r²SCAN gives dissolved Y in WSi2 (space group I4/mmm) (rich limits set by the pure elements or spontaneous vacancies, ignoring other compounds) (remark: this method missed its lab check; may not be converged with the cell's size; this route is in doubt) an activation energy for W-vacancy-mediated diffusion at equilibrium under W-rich conditions, referenced to the most stable site of 9.06 eV and an equilibrium activation energy Q for diffusion via W vacancies in the Si-rich limit, measured from its lowest-energy site of 8.13 eV.